DFT results

compound	symmetry	case	theory	formation energy [eV/atom]
Lu2O2S	No. 164	-	r2SCAN+rVV10	-3.5
MgNa2Br4	No. 139	-	r2SCAN+rVV10	-1.6
AlPtY	No. 62	-	DFT-r2SCAN	-1.2
RuIr4	I4/m	-	DFT-r2SCAN	0.0
AlFe4Ge	No. 156	-	DFT-r2SCAN	0.0
Ru2BaO8	No. 12	-	DFT-r2SCAN	-1.3
ScSbO3	R3m	-	r2SCAN+rVV10	-2.6
AgZr5Sb3	No. 193	-	DFT-r2SCAN	-0.7
AlGaP2	No. 115	-	r2SCAN+rVV10	-0.6
CuHo2S	No. 63	-	DFT-r2SCAN	-1.3
InGeTe3	No. 148	-	optB86b-vdW	-0.2
BaLaCuTe3	Pnma	-	DFT-r2SCAN	-1.5
CdZn3S4	P-43m	-	r2SCAN+rVV10	-0.9
PtC2O4N3H8Cl2	No. 2	-	r2SCAN+rVV10	-0.3
Ni6Zn5Al	P2/m	-	DFT-r2SCAN	-0.3
Y5Ca	No. 8	-	DFT (LDA)	0.0
Ir2S7	No. 59	-	r2SCAN+rVV10	-0.4
Al32PN31	No. 215	-	DFT-r2SCAN	-1.5
Be8GaSn7As16	I-4	-	r2SCANh	-0.3
BiMgSb	No. 139	spin-unpolarized	r2SCAN+rVV10	0.2
LiTm7Ta8C16	P-1	-	DFT-r2SCAN	-0.6
Sb2SiO5	No. 36	-	DFT-HSE06	-1.8
V2Hf3Ge3	No. 193	-	DFT-r2SCAN	-0.7
Cd2SeS	I-42d	-	HSE06+D3	-0.7